Calculated properties

- Ca2Fe2Pb2C in C2/m, monoclinic, -4.5% biaxial strain in the (001) plane, other dimensions held: PET-OMAD-S (machine-learned potential) energy relative to the unstrained structure 34.71 meV/atom, direction-averaged in-plane stress σ_ip (positive for tension) -6.896 GPa
- PbBi2S4 in R-3m, -3% biaxial strain in the (0001) plane: r²SCAN+rVV10 energy relative to the unstrained structure 15.33 meV/atom, direction-averaged in-plane stress σ_ip (positive for tension) -3.182 GPa
- Bi2Ge2O7 in Fd-3m, cubic, +2.4% uniaxial strain along [001], other dimensions held: DFT (PBEsol) energy relative to the unstrained structure 5.901 meV/atom, uniaxial stress σ (positive in tension) 6.894 GPa
- VCoGe in Pnma, orthorhombic, -1.6% biaxial strain in the (001) plane: DFT (r2SCAN) (remark: doubtful) energy relative to the unstrained structure 7.080 meV/atom
- KNaCu2TeSe in P-3m1, trigonal, +3.6% shear strain between [11-20] and [1-100]: DFT (r2SCAN) energy relative to the unstrained structure 3.188 meV/atom, shearing stress (τ) 1.185 GPa
- In3GaN3Sb in P3m1, trigonal, +1.5% uniaxial strain along [0001], other dimensions held: GFN1-xTB (tight binding) (remark: doubtful: this method may have relaxed the cell to another structure than the given one) energy relative to the unstrained structure 2.353 meV/atom, uniaxial stress σ (positive in tension) 2.755 GPa
- AgCu in P4/mmm, tetragonal, -1.5% uniaxial strain along [110]: PET-OMat-S (machine-learned potential) energy relative to the unstrained structure 0.473 meV/atom, uniaxial stress σ (positive in tension) -0.588 GPa
- CS2 in Cmce, +4.5% biaxial strain in the (010) plane, other dimensions held: rVV10 energy relative to the unstrained structure 4.499 meV/atom, direction-averaged in-plane stress σ_ip (positive for tension) 0.625 GPa